DFT results

Within r2SCAN, Cs₂PdSb₂ in Cmcm is found to have a volume of 40 Å³ per atom. Sr₂Pt₆BC in P4mm (1 + 1 superlattice) was studied in PBEsol, where its elastic constant C33 equals 240.8 GPa, its elastic constant C44 equals 44.54 GPa, its Poisson's ratio (Hill average) equals 0.357, its longitudinal speed of sound in a polycrystal equals 4.108 km/s, its transverse speed of sound in a polycrystal equals 1.939 km/s and its elastic Debye temperature equals 257.9 K. Within r2SCAN+rVV10, a two-dimensional crystal of SnZnS₂ (remark: doubtful) is found to have an ionization energy of 4.3 eV. RbAgCdSe2 in I-4m2 was studied in PBEsol, where its electron effective mass equals 0.12 electron masses. Within MACE-MPA-0 (machine-learned potential), FePtNi in P-6m2 is found to have a shear modulus (Hill average) of 80.75 GPa, a Young's modulus (Hill average) of 213.5 GPa, an elastic constant C11 of 332.5 GPa, an elastic constant C12 of 151.2 GPa, an elastic constant C13 of 112.8 GPa and an elastic constant C33 of 379.7 GPa. Mn₂FeIr₂CoAlGa in Pmm2 (1 + 1 superlattice) was studied in r2SCAN (remark: doubtful: the cells may differ in a second way, such as a distortion that only some of them made, so their differences needn't come from the stated change), where its formation energy equals -0.4 eV per atom. Within SevenNet-0 (machine-learned potential), Hg₅ZnSeSTe₄ in P3m1 (2 + 2 superlattice) is found to have a volume of 33 Å³ per atom. ordered Cs₀.₅Rb₀.₅AgCdSe₂ in P-4m2 (2 + 2 superlattice) was studied in HSE06, where its formation energy equals -0.8 eV per atom. A two-dimensional crystal of PbZnSeTe was studied in HSE06+D3 (remark: doubtful), where its electron affinity equals 4.2 eV. Within EAM (force field), Ti6NiPt in Pm-3 (1 + 1 superlattice) is found to have a volume of 17 Å³ per atom. zircon-type dysprosium arsenate was studied in PBEsol+U, where its largest spin moment on one atom equals 4.926 μB. NaScS₂ in P3m1 was studied in revM11, where its median energy of the optical transitions equals 12.23 eV. Within r2SCAN, MgCo₂In in P4/mmm is found to have a volume of 14 Å³ per atom. CrV₂C in Cmcm was studied in SevenNet-0 (machine-learned potential) (remark: doubtful: it relaxed to a cell whose proportions differ from the given one's by over 8%), where its bulk modulus equals 234 GPa. NbPtSi in Pnma was studied in HSE06, where its formation energy equals -1.0 eV per atom. AgAu in Pm-3m (1 + 1 superlattice) was studied in HSE06, where its volume equals 18 Å³ per atom.